DFT results

MeOH adsorbed on bare ZrN(100), coverage 0.73 per nm², intact
functional: r2SCAN+rVV10
remark: the program warned about an electronic state
shortest bond from adsorbate O to surface Zr: 2.38 Å
largest change in C-O bond length on adsorption: 0.015 Å
largest change in O-H bond length on adsorption: 0.011 Å
largest change in C-H bond length on adsorption: -0.004 Å